Simulation summary

With r2SCAN, we obtain for GaVO4 (I41/a) a ΔE$_{f}$ of -2.2 eV atom⁻¹.

With TM, we obtain for orthorhombic Ta$_{2}$WMoC$_{4}$ (Pmm2) a ΔE$_{f}$ of -0.2 eV atom⁻¹.

With PBEsol, we obtain for SrCu4Ag (F-43m) a ΔE$_{f}$ of 0.0 eV atom⁻¹.

Calculations on Hf3ZrS8 (P-3m1) with PET-OMat-S+D3(BJ) (machine-learned potential) yield a ΔE$_{f}$ of -1.7 eV atom⁻¹.

Calculations on rhombohedral Ta$_{6}$C$_{3}$N (R3) with PBEsol yield a ΔE$_{f}$ of -0.8 eV atom⁻¹.

With PET-OMat-S (machine-learned potential), we obtain for tetragonal Lu$_{3}$GaAlN$_{5}$ (I4mm) a ΔE$_{f}$ of -1.3 eV atom⁻¹.

Calculations on Pb4CdS5 (I4/m) with PBEsol yield a ΔE$_{f}$ of -0.5 eV atom⁻¹.

With SOGGA, we obtain for orthorhombic ZnHgSTe (Pmm2) a ΔE$_{f}$ of -0.3 eV atom⁻¹.